Calculated properties

gaseous SeH(OiPr)⁺, doublet, cation of: hydrido(isopropoxo)selenium; ωB97X-D3(BJ) (remark: the ion is at best metastable); selenium–hydrogen distance (centre to ligand): 1.479 Å; r(Se-O): 1.704 Å; H–Se–O angle: 92 degrees
gaseous SeH(NEtMe), name: (ethylmethylamido)hydridoselenium; ωB97X-D3(BJ); selenium–hydrogen distance (centre to ligand): 1.485 Å; r(Se-N): 1.836 Å; H–Se–N angle: 98 degrees
gaseous SeH(OiPr); PBE0-D3(BJ); d(Se-H), centre to ligand: 1.477 Å; d(Se-O), centre to ligand: 1.790 Å; central Se atomic charge from intrinsic atomic orbitals: 0.27 e; Q_Bader of the central Se: 0.58 e
gaseous SeHI⁺, doublet, cation of: hydridoiodoselenium; ωB97X-D3(BJ); r(Se-H): 1.475 Å; r(Se-I): 2.387 Å; H–Se–I angle: 96 degrees
gaseous SeH(NCO); PBE0-D3(BJ); d(Se-H), centre to ligand: 1.466 Å; d(Se-N), centre to ligand: 1.833 Å; central Se atomic charge from intrinsic atomic orbitals: 0.24 e; Q_Bader of the central Se: 0.58 e
gaseous SeH(SMe)⁻, doublet, anion of: hydrido(methanethiolato)selenium; ωB97X-D3(BJ); selenium–hydrogen distance (centre to ligand): 1.464 Å; r(Se-S): 2.820 Å; H–Se–S angle: 87 degrees
gaseous SeHMe⁺, doublet, cation of: hydrido(methyl)selenium; ωB97X-D3(BJ); selenium–hydrogen distance (centre to ligand): 1.476 Å; r(Se-C): 1.917 Å; C–Se–H angle: 96 degrees
gaseous SeH(NMe2), name: (dimethylamido)hydridoselenium; ωB97X-D3(BJ); selenium–hydrogen distance (centre to ligand): 1.482 Å; r(Se-N): 1.833 Å; H–Se–N angle: 98 degrees